Computed values

formula, space group, system, functional, remark, result
Ga3Pd4Ca2Si, P-4m2, -, optB88-vdW, -, electronic DOS in a window of about ±0.4 eV centered on the Fermi energy 0.470 states/eV per atom
(0001)-oriented In6Pd2Rh surface, P-3m1, 10.8 Å film, MS1, doubtful, electronic DOS in a window of about ±0.2 eV centered on the Fermi energy 0.482 states/eV per atom
(11-20)-oriented Ni2Co3Fe surface, P3m1, 4.9 Å film, DFT (r2SCAN), -, magnetization M 1.74 μB/atom
(100)-oriented CrCuSr2O3S surface, P4/nmm, 3.9 Å film, DFT (r2SCAN), -, surface energy σ 0.96 J m-2
PbSnFe10, C2/m, -, SOGGA, -, magnetization M 1.82 μB/atom
(100)-oriented IrRb4O4 surface, I4/m, 8.2 Å film, DFT (r2SCAN), not the ground state, surface energy σ 0.50 J m-2
Zn2AuMg5, I4/mcm, -, vdW-DF3-opt1, -, electronic DOS in a window of about ±0.4 eV centered on the Fermi energy 0.307 states/eV per atom
B4P2AsSb, R3m, "neutral As vacancy, 72-atom cell, from the pure elements", DFT (r2SCAN), -, E_form 5.53 eV
Hg2CdSSe2, Cm, "Cl_S defect, 1 in 6", PET-OMat-S (machine-learned potential), -, energy of substitution -0.86 eV
ordered Ti0.5Zr1.5Pd, P4mm, -, HISS, -, electronic DOS in a window of about ±0.4 eV centered on the Fermi energy 0.575 states/eV per atom
SrFeGa4, Pmma, "Al substituting for Ga (4-fold site), 1 in 16", r2SCAN+rVV10, doubtful: a label or description may not fit the structure that was computed, cell spin magnetic moment 6.22 Bohr magnetons
CdCl2-type cobalt(II) chloride, R-3m, "sheet, 1 layer", rev-vdW-DF2, -, cleaving energy 0.24 J m-2
Sn8AgCu, C222, -, DFT (r2SCAN), -, electronic DOS in a window of about ±0.4 eV centered on the Fermi energy 0.420 states/eV per atom; energy relative to the composition-weighted average of AgSn4 and CuSn4 in their Ccce forms 1.260 meV per atom
(11-20)-oriented ordered MgSe0.5Te0.5 surface, P3m1, 8.8 Å film, DFT (PBEsol), -, calculated E_g^dir 2.540 eV
In3PSb2, P-3m1, "neutral Sb_P defect, 24-atom cell", DFT (PBEsol), -, electronic DOS in a window of about ±0.4 eV centered on the Fermi energy 0.478 states/eV per atom
(110)-oriented ordered PdIn0.5Ga0.5 surface, P4/mmm, 6.5 Å film, MVS, -, WF 4.59 eV